Q: What does r²SCAN+rVV10 give for BeIn2Se4 (space group I-42m, No. 121)?
A: The constant-volume specific heat (Cv, 298 K) is 0.288 kJ/(kg K).

Q: What does r²SCAN+U give for MgCoSnO4 (space group Imma, No. 74)?
A: The constant-volume specific heat (Cv, 298 K) is 0.501 kJ/(kg K).

Q: What does r²SCAN+rVV10 give for NaCl-type MgTe?
A: The constant-volume specific heat (Cv, 298 K) is 0.316 kJ/(kg K).

Task: estimate the DFT (r2SCAN) result for α-AgF2 (space group Pbca, No. 61).
Answer: constant-volume specific heat (Cv, 298 K) 0.458 kJ/(kg K)

Task: estimate the r²SCAN+rVV10 result for C6H6Li2O6 (space group C2/m, No. 12).
Answer: constant-volume specific heat (Cv, 298 K) 1.27 kJ/(kg K)

Q: What does r²SCAN+rVV10 give for K6MnSe4 (space group P63mc, No. 186)?
A: The constant-volume specific heat (Cv, 298 K) is 0.440 kJ/(kg K).

Q: What does DFT (r2SCAN) give for GeB4O7 (space group Pmn21, No. 31)?
A: The constant-volume specific heat (Cv, 298 K) is 0.670 kJ/(kg K).

Task: estimate the DFT (r2SCAN) result for RbLiS (space group P4/nmm, No. 129).
Answer: constant-volume specific heat (Cv, 298 K) 0.551 kJ/(kg K)

Task: estimate the r²SCAN+U+rVV10 result for MnSb2F12 (space group P-1, No. 2).
Answer: constant-volume specific heat (Cv, 298 K) 0.575 kJ/(kg K)

Task: estimate the r²SCAN+rVV10 result for HAsTeO5 (space group P21/c, No. 14).
Answer: constant-volume specific heat (Cv, 298 K) 0.469 kJ/(kg K)

Task: estimate the DFT (r2SCAN) result for SrCa3Ge2 (space group Pmc21, No. 26).
Answer: constant-volume specific heat (Cv, 298 K) 0.407 kJ/(kg K)

Q: What does r²SCAN+U give for W(PO4)F (space group C2/c, No. 15)?
A: The constant-volume specific heat (Cv, 298 K) is 0.395 kJ/(kg K).

Task: estimate the DFT (r2SCAN) result for CaAl2S4 (space group Fddd).
Answer: constant-volume specific heat (Cv, 298 K) 0.675 kJ/(kg K)

Q: What does DFT (r2SCAN) give for Ba2ZrF8 (space group Pnma)?
A: The constant-volume specific heat (Cv, 298 K) is 0.461 kJ/(kg K).

Task: estimate the r²SCAN+rVV10 result for Ba2ZrSe2S2 (space group I4/mmm, No. 139).
Answer: constant-volume specific heat (Cv, 298 K) 0.282 kJ/(kg K)

Q: What does r²SCAN+rVV10 give for NH4NaPO3F·H2O (space group Pc, No. 7)?
A: The constant-volume specific heat (Cv, 298 K) is 1.15 kJ/(kg K).